crystal  system  functional  minimum B–W separation [Å]  QTAIM (Bader) atomic charge of the B solute [e]  GB expansion along the plane normal, referenced to the clean GB [Å]
B at the Σ3 (111)[1-10] symmetric tilt grain boundary in bcc W  interstitial, 1.44 solute atoms per nm²  r²SCAN  2.20  -1.06  0.05